DFT results

Q: What does PW91 give for orthorhombic ordered Sr$_{0.5}$Ca$_{0.5}$TiO$_{3}$ (space group Cmcm) ((001) in-plane biaxial strain of +1%)?
A: The calculated direct gap E$_{g}$,dir is 2.057 eV.

Q: What does PBEsol+D3 give for trigonal PbSi$_{2}$C$_{3}$ (space group P3m1) (under 6 GPa pressure)?
A: The volume per atom is 12.4 Å³/atom.

Task: estimate the DFT-PBEsol result for In4Ga3As7 (space group R3m).
Answer: K$_{0}$ 60 GPa

Q: What does rVV10 give for rhombohedral GeSb$_{2}$SeTe$_{3}$ (space group R3m) ((0001) in-plane biaxial strain of -0.5%)?
A: The a is 4.268 angstrom, the c-axis lattice parameter is 41.49 angstrom, the density is 5.921 g/cm^3, the avg. NN distance r$_{NN}$ is 2.966 angstrom, the distance from antimony to the closest atom in its first coordination shell is 2.876 angstrom and the maximum distance from Sb to its first-shell neighbors is 3.227 angstrom.

Q: What does PBE+U give for monoclinic Cr$_{3}$RbP$_{5}$O$_{19}$ (space group Cm)?
A: The a is 9.375 angstrom, the lattice parameter b is 14.14 angstrom, the c-axis lattice parameter is 6.327 angstrom and the β (conventional cell) is 106.1 °.

Q: What does EAM (force field) give for orthorhombic Al$_{2}$Ti (space group Cmmm) ((001) in-plane biaxial strain of +0.75%)?
A: The strain energy E$_{s}$ is 0.398 meV atom⁻¹ and the average in-plane stress (σ$_{xx}$ + σ$_{yy}$)/2 (tensile > 0) is 0.490 GPa.

Task: estimate the DFT-r2SCAN result for tetragonal GaIn$_{2}$PSb$_{2}$ (space group I-4m2) (-1% [001] uniaxial strain) (remark: without LO-TO splitting).
Answer: highest phonon wavenumber at q = 0 (without LO–TO splitting) 288 cm^-1

Q: What does DFT-PBEsol give for rhombohedral Sn$_{2}$InAgLi$_{4}$ (space group R-3m)?
A: The E$_{f}$ is -0.34 eV/atom.

Q: What does DFT-PBE give for orthorhombic ZnCuCe (space group Imm2)?
A: The electronic density of states near the Fermi level (within about 0.2 eV) is 2.061 states/eV per atom and the spin polarization ratio near the Fermi energy is 59.16 %.

Q: What does DFT-PBE give for cubic Ir$_{4}$CuFeSe$_{8}$ (space group F-43m) (+1% [001] uniaxial strain, lateral dimensions fixed) (remark: not the ground state)?
A: The magnetic moment per atom is 0.29 μ_B/atom.

Q: What does DFT-PBEsol give for Al3As2Sb (space group P3m1)?
A: The K$_{0}$ is 64 GPa.

Task: estimate the DFT-PBEsol result for Mg3SeTe2 (space group P-3m1).
Answer: effective mass of electrons 0.23 mₑ

Task: estimate the DFT (LDA) result for hexagonal CuScO$_{2}$ (copper scandium oxide) (space group P6$_{3}$/mmc) (same cell size and shape as CuGaO$_{2}$).
Answer: calculated E$_{g}$ 1.96 eV
Experimentally, unstrained CuScO2 (phase not stated) has an optical gap of 3.3 eV.

Q: What does GFN1-xTB (tight binding) give for trigonal ordered Ge$_{0.875}$Si$_{0.125}$C (space group P3m1) ((0001) in-plane biaxial strain of -0.8%)?
A: The volume per atom is 13.0 Å³/atom.

Task: estimate the DFT-PBE result for tetragonal Sc$_{2}$HgS$_{4}$ (space group P-42m).
Answer: K$_{0}$ 27 GPa

Task: estimate the DFT-r2SCAN result for tetragonal RuLaSi (space group P4/nmm) ((001) in-plane biaxial strain of -4.5%) (remark: without LO-TO splitting).
Answer: highest phonon wavenumber at q = 0 (without LO–TO splitting) 391 cm^-1